DFT results

Within HSE06 on r2SCAN geometries, the recoil ejection of Hf from the surface of monoclinic HfO2(-111) with oxygen replaced by sulfur at 6.9 per nm², starting from the clean surface (PKA: Hf with 5 Hf–S bonds to the surface, depth from topmost atom: 1.21 Å, direction: outward normal, cell: 1.31 nm², temperature: 0 K) (remark: not checked against measurements) is found to have a frozen-atom removal energy (to take neutral Hf far away with every atom frozen) of 16.41 eV.